Calculated properties

r2SCAN+rVV10 run on GaN(11-20) clean surface, reaction Ge (adatom) + Ga (top layer) → Ge (top layer) + Ga (adatom) (incorporation of an adatom), 1.14 nm² surface cell (remark: not checked against measurements) finished: energy change on incorporation (negative if favorable) = -0.51 eV
r2SCAN+rVV10//rev-vdW-DF2 run on splitting of CHOH* into CH* and OH* on the NiSi2(111) surface with silicon as the outermost layer (remark: the same calculation in rev-vdW-DF2 missed its lab check) finished: E_TS − E_IS, with the adsorbed reactant as initial state = 0.71 eV
r2SCAN ΔSCF on r2SCAN+rVV10 geometries run on bare Pnma-NiSi(010) (shortest cell edge along b), Si atom (in Cl4Si2; bonded to 2 Cl and Si, and to Ni of the surface) of reacted Si2Cl6 (split into Cl4Si2 (on Ni and Si) and 2 × Cl (on Si)), at a coverage of 0.89/nm² (remark: not checked against measurements; the thin slab distorts; the surface is metastable, as it has a lower form; other products may be lower) finished: Si 2p3/2 binding energy shift with respect to Si bound to 3 Cl and another Si in gaseous Si2Cl6 (adsorbate-free surface's work function added) = -3.77 eV, initial-state contribution to the Si 2p3/2 core-level shift relative to Si bonded to 3 Cl and Si in gas-phase Si2Cl6 (work function of the adsorbate-free surface added) = -1.08 eV, final-state relaxation component of the Si 2p3/2 chemical shift referenced to Si bonded to 3 Cl and Si in the free Si2Cl6 molecule after adding the work function of the surface without the adsorbate = -2.69 eV
r2SCAN meta-GGA run on MoSi2 (I4/mmm), unsupported 1.36-nm-thick nanosheet with (110) faces, made, thickness of 6 atomic planes (remark: this method missed its lab check on elements' work functions) finished: work function = 4.08 eV
transition-state theory on r2SCAN+rVV10 run on clean (110) surface of tungsten, reaction Ru(EtCp)(NC4H4) → C11H12NRu* + H* (by C-H scission; Ru(EtCp)(NC4H4) = (ethylcyclopentadienyl)(pyrrolyl)ruthenium), surface cell area 1.13 nm², p = 10 Pa (remark: this method missed its lab check on sticking probabilities; with estimated vibrations) finished: log10 of the rate constant of the reverse reaction in s⁻¹ at 250 °C = 5.1, log10 of the reaction probability per surface collision at 250 °C = 0.0
LDA on r2SCAN+rVV10 geometries run on zero-bias junction of w-Al0.75Sc0.25N(0001) with Si-terminated CoSi2(111) on both sides, 8 cation planes thick, ordered alloy with zigzag chains of the rarer cation, fluorite-type CoSi2 strained to fit the film, abrupt single-domain model (remark: the same calculation in r2SCAN+rVV10 missed its lab check; an electrode reconstructed; includes any change in the interface's bonding) finished: change in electron barrier height on polarisation reversal (pointing away from the electrode minus towards it) = -0.41 eV
ωB97M-V/SMD//B3LYP-D4 run on Ge–Si oxidation by H2O2(aq) in SiGe modeled as the GeH(SiH3)2-SiH3 cluster, one-step oxidation, [etchant] = 1 M, 3 extra explicit H2O (remark: this method missed its lab check; ωB97M-V's barriers for Ge and SiGe are far above those from measured etch rates) finished: Gibbs free energy barrier at 25 °C (largest rise from the reactants or any preceding minimum) = 129.8 kJ mol⁻¹, log10 of the Eyring rate constant per bond (s⁻¹) at 25 °C and 1 M etchant = -9.9, per-bond log_10(k_TST/L mol⁻¹ s⁻¹) at 25 °C in the dilute limit = -9.9
RPBE//rev-vdW-DF2 run on ring opening of adsorbed cyclo[CCCHCHCH] to adsorbed CCHCHCHC on the mixed Al/Co-terminated CoAl(110) surface finished: E_TS − E_IS, with the adsorbed reactant as initial state = 0.55 eV
r2SCAN+rVV10 run on aluminum–gadolinium co-doped tetragonal ZrO2 (P42/nmc), on 3.12% and 3.12% of cation sites respectively, with 1.56% of O sites vacant as compensation, no applied stress, one SQS realization with cell contents Zr30AlGdO63 (remark: this method missed its lab check) finished: E − E_Pca2_1 = -11.0 meV per formula unit
DFT (PBEsol) run on Cd-doped Pbcn HfO2 (6.25 cat.% Cd) with compensating O vacancies on 3.12% of O sites, no applied stress, one SQS realization with cell contents Hf30Cd2O62 (remark: not checked against measurements) finished: minimum pseudocubic lattice parameter = 4.916 angstrom, middle pseudocubic lattice parameter = 5.222 angstrom, length of the longest pseudocubic cell edge = 5.729 angstrom
harmonic transition-state theory on rev-vdW-DF2 run on CH3N* dissociation into CH3* and N* on the Si-terminated C49-TiSi2(021) surface (a < c < b) (remark: this method missed its lab check on barriers) finished: 200 °C forward rate constant, log10(k/s⁻¹) = -4.5, 300 °C forward rate constant, log10(k/s⁻¹) = -1.1, 400 °C forward rate constant, log10(k/s⁻¹) = 1.2, log10 of the site-normalized backward rate constant in s⁻¹ at unit coverages, 300 °C = -8.5
r2SCAN+rVV10 run on polar orthorhombic HfO2 (space group 29) with cation-site Sr at 3.12% and compensating O vacancies on 1.56% of the O sublattice, (001) film, in-plane biaxial strain +1%, a single quasi-random Hf31SrO63 configuration, best (lowest) unconstrained path found for reversing P in 32 f.u. finished: volume per cation site (TS) = 34.22 Å3, computed energy band gap (at the transition state) = 4.05 eV